Simulation summary

| Formula | Space group | Theory | Result |
|---|---|---|---|
| NbO2Cl | Pnma | HSE | calculated band gap 3.45 eV |
| TaAu2Zn | P4/mmm | r²SCAN | electronic density of states N(E_F) with SO coupling 0.62 per eV per atom |
| Y3Mg2Cu7 | R-3m | r²SCAN | Mg-site V_zz -0.62 ×10²¹ V/m²; EFG asymmetry (Mg) 0.00; magnitude of the Mg quadrupole coupling constant 2.96 MHz; highest pure quadrupole resonance frequency of magnesium 0.889 MHz |
| AuGaTe2 | Pna2_1 | r²SCAN+rVV10 | average Bader volume of Au 28.8 Å3; average Bader volume of Ga 18.3 Å3; average Bader volume of Te 35.4 Å3 |
| Ca2CdSnBr8 | P2/m | r²SCAN+rVV10 | formation energy from the elements -1.58 eV/atom |
| AlMo4Te4Se4 | F-43m | r²SCAN | distance to the convex hull 6 meV/atom; energy of cohesion 4.05 eV/atom; density 6.60 g cm⁻³; heat of formation with spin-orbit effects included -0.554 eV/atom |
| La12Co5Sn | Immm | r²SCAN | average Bader volume of La 28.6 Å3; average Bader volume of Co 23.9 Å3; average Bader volume of Sn 44.7 Å3 |
| Bi4CdS7 | Cm | r²SCAN+rVV10 | mean atoms-in-molecules (AIM) charge on Bi 1.37 e; mean atoms-in-molecules (AIM) charge on Cd 1.00 e; mean atoms-in-molecules (AIM) charge on S -0.93 e |
| Rh2Pd3Pt2 | P-1 | r²SCAN | magnetic moment per atom 0.64 Bohr magnetons per atom |
| Ba8RhPd2 | C2/m | r²SCAN+rVV10 | density 4.51 g cm⁻³ |
| Au3GaSn2 | I4/mmm | r²SCAN | orbital-resolved DOS at E_F for Au 5d (eV⁻¹ per Au atom) 0.082; orbital-resolved DOS at E_F for Ga 4s (eV⁻¹ per Ga atom) 0.11; orbital-resolved DOS at E_F for Ga 4p (eV⁻¹ per Ga atom) 0.40; orbital-resolved DOS at E_F for Sn 5s (eV⁻¹ per Sn atom) 0.079; orbital-resolved DOS at E_F for Sn 5p (eV⁻¹ per Sn atom) 0.53 |
| NiPaSn2S5 | Cmc2_1 | r²SCAN+rVV10 | magnetic moment per atom 0.00 Bohr magnetons per atom |
| Cu4Sn2S5 | R-3m | HSE | calculated band gap 0.00 eV |
| YSb5O12 | R-3m | r²SCAN | mean atoms-in-molecules (AIM) charge on Y 2.34 e; mean atoms-in-molecules (AIM) charge on Sb 2.68 e; mean atoms-in-molecules (AIM) charge on O -1.31 e |
| Bi6CrO12 | R-3 | r²SCAN | mean atoms-in-molecules (AIM) charge on Bi 1.97 e; mean atoms-in-molecules (AIM) charge on Cr 2.25 e; mean atoms-in-molecules (AIM) charge on O -1.17 e |
| TiPd3In2 | Cmmm | r²SCAN | mean atoms-in-molecules (AIM) charge on Ti 1.54 e; mean atoms-in-molecules (AIM) charge on Pd -0.84 e; mean atoms-in-molecules (AIM) charge on In 0.49 e |
| KLiTlCl3 | P21/m | HSE | calculated min. direct gap 4.79 eV; calculated electronic band gap E_g with SOC included 4.55 eV; calculated direct gap E_g,dir with spin-orbit coupling included 4.63 eV |
| BaGaAl | Cm | r²SCAN | orbital-resolved DOS at E_F for Ba 5d (eV⁻¹ per Ba atom) 0.54; orbital-resolved DOS at E_F for Ga 4s (eV⁻¹ per Ga atom) 0.023; orbital-resolved DOS at E_F for Ga 4p (eV⁻¹ per Ga atom) 0.37; orbital-resolved DOS at E_F for Al 3p (eV⁻¹ per Al atom) 0.38 |
| CsTl2LaBr6 | R3 | r²SCAN+rVV10 | formation energy from the elements -1.66 eV/atom |
| skutterudite CoAs3 | - | r²SCAN | Co-site V_zz -2.25 ×10²¹ V/m²; EFG asymmetry (Co) 0.00; magnitude of the Co quadrupole coupling constant 22.9 MHz; highest pure quadrupole resonance frequency of cobalt 4.90 MHz; As-site V_zz -13.9 ×10²¹ V/m²; EFG asymmetry (As) 0.66 |
| CaBe2Ge2 | P4/nmm | r²SCAN | unscreened free-carrier plasma energy ħω_p 5.34 eV; lowest unscreened intraband plasma energy over electric-field directions 1.81 eV; lowest plasmon energy 15.57 eV; solar absorptance at zero transmittance 48 %; visible transmittance T_vis at a film thickness of 10 nm 38 %; hyperbolic bandwidth 0.28 eV |
| BiAuSe2 | R-3m | r²SCAN+rVV10 | effective mass of electrons 0.23 m_e |
| Fe4Ni3Si | Immm | r²SCAN | DOS(E_F) 0.56 per eV per atom |
| CaNiGe | P4/nmm | r²SCAN | average Bader volume of Ca 14.8 Å3; average Bader volume of Ni 14.7 Å3; average Bader volume of Ge 27.7 Å3 |